Simulation summary

r²SCAN gives Sr2Ir2Sn (C2/c) a D_calc of 9.09 g cm⁻³, a cohesive energy Ec of 4.77 eV atom⁻¹ and a N(EF) of 0.19 per eV per atom.

r²SCAN predicts that KHoO2 (R-3m) has a D_calc of 6.22 g cm⁻³ and an energy above the convex hull of competing phases of -157 meV per atom. As measured, it has a density of 6.15 g/cm³ (α-NaFeO2 type, X-ray density).